Calculated properties

neptunium telluride (NpTe) (Fm-3m), (110) surface plane, 4.3 Å film; HSE06; theoretical bandgap: 0.0 eV
lanthanum scandium nickel sulfide (LaScNiS3) (P21/m), V_S (q = 0) (6-fold site), 24-atom cell; PBEsol (remark: doubtful); cell spin magnetic moment: 0.338 μ_B; highest spin moment of any atom: 0.074 μ_B
Ca2PtAu (Amm2), neutral Pt-on-Au antisite, 24-atom cell; r²SCAN+SOC; density of states within about 0.4 eV of the Fermi energy: 0.360 states/eV per atom
MoNi2Cu (P4/mmm), (110) surface, 3.7 Å film; HSE06 (remark: doubtful: it includes the strain energy of another functional's geometry); surface energy σ: 2.3 J m⁻²
iron germanide (FeGe2) (I4/mcm), (100) surface plane, 8.7 Å film; PET-OMat-S (machine-learned potential); surface energy σ: 1.2 J m⁻²
In2RbCsAs2O (Cm); PBEsol; bulk modulus B: 27 GPa
YScSb (P4/nmm), (100) surface, 4.3 Å film; HSE06; E_vac − EF: 3.4 eV
Ti-Ni compound Ti2Ni (I4/mcm), (100) surface plane, 11.9 Å film; HSEsol; E_vac − EF: 3.3 eV